Calculated properties

Within rev-vdW-DF2, solid CB4F6O (SMILES [O+]#C[B-](B(F)F)(B(F)F)B(F)F) (molecular solid, P21/c, 8 f.u. per primitive cell) (remark: this method missed its lab check on differences between like compounds; this functional's sublimation energies depend on the pseudopotentials) is found to have a static sublimation energy (no vibrations) of 70.5 kJ/mol, a sublimation enthalpy at 298 K of 66.0 kJ/mol, an energy to separate the crystal into unrelaxed molecules of 72.8 kJ/mol and an energy change of a free molecule on relaxing from its shape in the crystal of -2.2 kJ/mol.
Within r2SCAN-D4//rev-vdW-DF2, solid Zr(C20H29)(C7H7) (C20H29 has SMILES c1c(C2CCCC2)c[c-](C2CCCC2)c1C1CCCC1, C7H7 has SMILES C1=CC=C[CH-]C=C1) (molecular crystal, space group Pna21, 8 formula units per primitive cell, an ordered model of a disordered crystal) (remark: the same calculation in rev-vdW-DF2 missed its lab check on differences between like compounds) is found to have a static sublimation energy (no vibrations) of 145.6 kJ/mol, a sublimation enthalpy at 298 K (estimated as the static energy minus 2RT) of 140.7 kJ/mol and a D4 dispersion part of the static sublimation energy of 99.5 kJ/mol.
solid Zr(C15H27N2)(C7H7) (C15H27N2 has SMILES CC(C)(C)c1nc(C(C)(C)C)c(C(C)(C)C)[n-]1, C7H7 has SMILES C1=CC=C[CH-]C=C1) (molecular crystal, space group P21/c, 4 formula units per primitive cell) was studied in r2SCAN-D4//rev-vdW-DF2 (remark: the same calculation in rev-vdW-DF2 missed its lab check on differences between like compounds), where its static sublimation energy (no vibrations) equals 108.2 kJ/mol, its sublimation enthalpy at 298 K (estimated as the static energy minus 2RT) equals 103.3 kJ/mol and its D4 dispersion part of the static sublimation energy equals 76.0 kJ/mol.
solid Cr(C16H22Si2) (C16H22Si2 has SMILES C[Si](C)(c1ccccc1)[Si](C)(C)c1ccccc1) (molecular crystal, space group Pnma, 4 formula units per primitive cell) was studied in r2SCAN+rVV10//rev-vdW-DF2 (remark: the same calculation in rev-vdW-DF2 missed its lab check on differences between like compounds), where its static sublimation energy (no vibrations) equals 127.8 kJ/mol and its sublimation enthalpy at 298 K equals 123.0 kJ/mol.
Within rev-vdW-DF2, the sublimation 1/2 Li2(C10H18N3)2(s) → LiC10H18N3(g) (C10H18N3 has SMILES CN(C)Cc1ccc(CN(C)C)[n-]1) (molecular solid, P21/c, 4 f.u. per primitive cell) (remark: this method missed its lab check on differences between like compounds; this functional's sublimation energies depend on the pseudopotentials) is found to have a static sublimation energy (no vibrations) of 194.1 kJ/mol and a sublimation enthalpy at 298 K (estimated as the static energy minus 2RT) of 189.1 kJ/mol.
solid Ni(C12H15N2Si)2 (C12H15N2Si has SMILES C[Si](C)(C)[N-]c1cccc2cccnc12) (molecular solid, C2/c, 4 f.u. per primitive cell) was studied in r2SCAN-D4//rev-vdW-DF2 (remark: the same calculation in rev-vdW-DF2 missed its lab check on differences between like compounds), where its static sublimation energy (no vibrations) equals 153.2 kJ/mol, its sublimation enthalpy at 298 K (estimated as the static energy minus 2RT) equals 148.2 kJ/mol and its D4 dispersion part of the static sublimation energy equals 106.3 kJ/mol.
Within r2SCAN-D4//rev-vdW-DF2, solid Cr(C11H11)2 (C11H11 has SMILES Cc1ccc(C)[c-]2cccc12) (molecular crystal (Cc, 4 f.u. per primitive cell)) (remark: the same calculation in rev-vdW-DF2 missed its lab check on differences between like compounds) is found to have a static sublimation energy (no vibrations) of 114.4 kJ/mol, a sublimation enthalpy at 298 K (estimated as the static energy minus 2RT) of 109.4 kJ/mol and a D4 dispersion part of the static sublimation energy of 77.7 kJ/mol.
Within r2SCAN-D4//rev-vdW-DF2, the sublimation Hf2(C8H14NO2)2(OiPr)6(s) → Hf2(C8H14NO2)2(OiPr)6(g) (C8H14NO2 has SMILES COCCN=C(C)C=C(C)[O-]) (hypothetical molecular crystal isostructural with the Zr analogue, space group P-1, 1 f.u. per primitive cell) (remark: the same calculation in rev-vdW-DF2 missed its lab check on differences between like compounds) is found to have a static sublimation energy (no vibrations) of 167.0 kJ/mol, a sublimation enthalpy at 298 K of 164.3 kJ/mol and a D4 dispersion part of the static sublimation energy of 126.2 kJ/mol.
Within PBE0-D4//rev-vdW-DF2, solid Ru(C10H16)(cod) (C10H16 has SMILES C=C[CH-]CCC(C)=C([CH2-])C) (Pbca molecular crystal, 8 f.u. per primitive cell) (remark: the same calculation in rev-vdW-DF2 missed its lab check on differences between like compounds) is found to have a static sublimation energy (no vibrations) of 96.3 kJ/mol, a sublimation enthalpy at 298 K (estimated as the static energy minus 2RT) of 91.4 kJ/mol and a D4 dispersion part of the static sublimation energy of 115.4 kJ/mol.
Within r2SCAN+rVV10//rev-vdW-DF2, solid Fe(C11H11ClSi) (C11H11ClSi has SMILES C[Si](Cl)(c1ccc[cH-]1)c1ccc[cH-]1) (molecular crystal (Cc, 2 f.u. per primitive cell)) (remark: the same calculation in rev-vdW-DF2 missed its lab check on differences between like compounds) is found to have a static sublimation energy (no vibrations) of 101.4 kJ/mol and a sublimation enthalpy at 298 K of 96.4 kJ/mol.
Within rev-vdW-DF2, solid Sc(thd)3 (molecular crystal, space group C2/c, 4 formula units per primitive cell, an ordered model of a disordered crystal) (remark: this method missed its lab check on differences between like compounds; this functional's sublimation energies depend on the pseudopotentials) is found to have a static sublimation energy (no vibrations) of 157.3 kJ/mol, a sublimation enthalpy at 298 K of 154.8 kJ/mol, an energy to separate the crystal into unrelaxed molecules of 163.4 kJ/mol and an energy change of a free molecule on relaxing from its shape in the crystal of -6.0 kJ/mol.
Within r2SCAN+rVV10//rev-vdW-DF2, solid C12H37B2N5Si2 (SMILES CN(C)B(N[Si](C)(C)C)N(B(N(C)C)N(C)C)[Si](C)(C)C) (molecular crystal, space group P21/c, 4 formula units per primitive cell) (remark: the same calculation in rev-vdW-DF2 missed its lab check on differences between like compounds) is found to have a static sublimation energy (no vibrations) of 121.3 kJ/mol and a sublimation enthalpy at 298 K of 117.5 kJ/mol.
the sublimation 1/2 Ni2(C8H20O4Sb)4(s) → NiC16H40O8Sb2(g) (molecular crystal, space group P-1, 1 formula unit per primitive cell) was studied in r2SCAN+rVV10//rev-vdW-DF2 (remark: the same calculation in rev-vdW-DF2 missed its lab check on differences between like compounds), where its static sublimation energy (no vibrations) equals 232.5 kJ/mol and its sublimation enthalpy at 298 K (estimated as the static energy minus 2RT) equals 227.5 kJ/mol.
solid Fe(C10H14O2)(CO)3 (C10H14O2 has SMILES CC(=O)OC1=CC(C)(C)CC=C1) (molecular crystal, space group P-1, 2 formula units per primitive cell) was studied in r2SCAN+rVV10//rev-vdW-DF2 (remark: the same calculation in rev-vdW-DF2 missed its lab check on differences between like compounds), where its static sublimation energy (no vibrations) equals 115.7 kJ/mol and its sublimation enthalpy at 298 K equals 110.4 kJ/mol.
Within r2SCAN-D4//rev-vdW-DF2, the sublimation La2(C2H12B2N)6(s) → La2(C2H12B2N)6(g) (C2H12B2N has SMILES [BH3-][N+]([BH3-])(C)C) (molecular crystal, space group Pna21, 4 formula units per primitive cell, hypothetical packing copied from the Y analogue) (remark: the same calculation in rev-vdW-DF2 missed its lab check on differences between like compounds) is found to have a static sublimation energy (no vibrations) of 143.9 kJ/mol, a sublimation enthalpy at 298 K (estimated as the static energy minus 2RT) of 138.9 kJ/mol and a D4 dispersion part of the static sublimation energy of 111.6 kJ/mol.
solid Co(C15H23Si2)(cod) (C15H23Si2 has SMILES C[Si](C)(C)c1cc([Si](C)(C)C)[c-]2ccccc12) (molecular crystal, space group P21/c, 4 formula units per primitive cell) was studied in r2SCAN-D4//rev-vdW-DF2 (remark: the same calculation in rev-vdW-DF2 missed its lab check on differences between like compounds), where its static sublimation energy (no vibrations) equals 121.6 kJ/mol, its sublimation enthalpy at 298 K (estimated as the static energy minus 2RT) equals 116.6 kJ/mol and its D4 dispersion part of the static sublimation energy equals 91.1 kJ/mol.